DFT results

* rhombohedral GeSi<sub>3</sub> (R3m), at 3 GPa: GFN1-xTB (tight binding) calculated direct band gap 0.933 eV